{"formula": "Ba2HOAt", "sg": "C2/m, no. 12", "xc": "r2SCAN+rVV10", "mean electron effective mass [electron masses]": 1.30}
{"formula": "AgGaGeSe4", "sg": "I-4", "xc": "r2SCAN+rVV10", "mean electron effective mass [electron masses]": 0.24}
{"formula": "BaCa2CdCl8", "sg": "P2/m, no. 10", "xc": "r2SCAN+rVV10", "mean electron effective mass [electron masses]": 0.69}
{"formula": "FeSnSbO6", "sg": "P-31c, no. 163", "xc": "r2SCAN+U", "mean electron effective mass [electron masses]": 8.00}
{"formula": "CaMg(TeO3)2", "sg": "C2/c, no. 15", "xc": "r²SCAN", "mean electron effective mass [electron masses]": 1.90}
{"formula": "Li2InBr3", "sg": "P-4m2", "xc": "r2SCAN+rVV10", "mean electron effective mass [electron masses]": 0.42}
{"formula": "Ca5Ge2P6", "sg": "Pbam, no. 55", "xc": "r²SCAN", "mean electron effective mass [electron masses]": 0.18}
{"formula": "CsK2CdH5", "sg": "I4/mcm, no. 140", "xc": "r²SCAN", "mean electron effective mass [electron masses]": 0.60}
{"formula": "BaLaZnRuO6", "sg": "P1", "xc": "r²SCAN", "mean electron effective mass [electron masses]": 4.50}
{"formula": "Cs2Sb2B2O7", "sg": "P-3m1, no. 164", "xc": "r²SCAN", "mean electron effective mass [electron masses]": 0.70}
{"formula": "Ba2NiFe10Sn2O22", "sg": "P-3m1, no. 164", "xc": "r2SCAN+U", "mean electron effective mass [electron masses]": 3.90}
{"formula": "C12H32Se2Si4", "sg": "P-1, no. 2", "xc": "r2SCAN+rVV10", "mean electron effective mass [electron masses]": 1.40}
{"formula": "CsYGeI6", "sg": "P312, no. 149", "xc": "r2SCAN+rVV10", "mean electron effective mass [electron masses]": 4.40}
{"formula": "LaAgSe2", "sg": "P21/c", "xc": "r2SCAN+rVV10", "mean electron effective mass [electron masses]": 0.37}
{"formula": "Sr3Co(CN)3", "sg": "P63/m, no. 176", "xc": "r²SCAN", "mean electron effective mass [electron masses]": 0.94}
{"formula": "Ag3AlS3", "sg": "P21/c", "xc": "r²SCAN", "mean electron effective mass [electron masses]": 0.25}
{"formula": "alpha-hexaboron monoxide", "xc": "r²SCAN", "mean electron effective mass [electron masses]": 0.33}
{"formula": "BaMnRuO6", "sg": "P312, no. 149", "xc": "r2SCAN+U", "mean electron effective mass [electron masses]": 1.50}
{"formula": "BiCuSCl2", "sg": "Cmcm, no. 63", "xc": "r²SCAN", "mean electron effective mass [electron masses]": 0.44}
{"formula": "K2LaBiO4", "sg": "P2/m", "xc": "r²SCAN", "mean electron effective mass [electron masses]": 0.64}
{"formula": "Li2PdF4", "sg": "P21/c, no. 14", "xc": "r²SCAN", "mean electron effective mass [electron masses]": 12.00}
{"formula": "MoTeS", "sg": "R3m, no. 160", "xc": "r2SCAN+rVV10", "mean electron effective mass [electron masses]": 0.69}
{"formula": "CsBeVSe3", "sg": "Cmcm, no. 63", "xc": "r2SCAN+rVV10", "mean electron effective mass [electron masses]": 1.60}
{"formula": "MnAlF5", "sg": "C2/c, no. 15", "xc": "r2SCAN+U", "mean electron effective mass [electron masses]": 0.59}